Calculated properties

| Crystal | Symmetry | Theory | Debye characteristic temperature from elastic data [K] |
|---|---|---|---|
| InAl3P4 | Pm | PET-OMAD-S (machine-learned potential) | 417.3 |